{"formula": "rhombohedral Bi2 Sn1 Te4", "sg": "R-3m", "xc": "r²SCAN", "optical permittivity ε_opt": 30.59}
{"formula": "orthorhombic As1 Nd1 Se1", "sg": "Amm2", "xc": "r²SCAN", "optical permittivity ε_opt": 13.54}
{"formula": "BiTaO4", "sg": "Pnna", "xc": "r2SCANh", "optical permittivity ε_opt": 5.05, "lowest zone-centre optical mode frequency [cm-1]": 30, "frequency of the highest optical mode at the Γ point (LO–TO splitting included) [cm-1]": 918}
{"formula": "orthorhombic La1 N1 O2 Ti1", "sg": "Ima2", "xc": "r²SCAN", "optical permittivity ε_opt": 6.84, "lowest zone-centre optical mode frequency [cm-1]": -110, "frequency of the highest optical mode at the Γ point (LO–TO splitting included) [cm-1]": 843}
{"formula": "calciborite (CaB2O4)", "sg": "Pccn", "xc": "r²SCAN", "optical permittivity ε_opt": 2.76, "lowest zone-centre optical mode frequency [cm-1]": 74, "frequency of the highest optical mode at the Γ point (LO–TO splitting included) [cm-1]": 1458}
{"formula": "KUS3", "sg": "Pnma", "xc": "PBEsol+U, on the structure from r2SCAN", "optical permittivity ε_opt": 8.77}
{"formula": "monoclinic Cs1 Ge3 Hf3 O16 Rb2 Ta1", "sg": "Cm", "xc": "r2SCANh", "optical permittivity ε_opt": 2.48, "lowest zone-centre optical mode frequency [cm-1]": 13, "frequency of the highest optical mode at the Γ point (LO–TO splitting included) [cm-1]": 896}
{"formula": "trigonal Ba3 Hf1 O9 Ti2", "sg": "P-3m1", "xc": "r²SCAN", "optical permittivity ε_opt": 5.35, "lowest zone-centre optical mode frequency [cm-1]": -111, "frequency of the highest optical mode at the Γ point (LO–TO splitting included) [cm-1]": 778}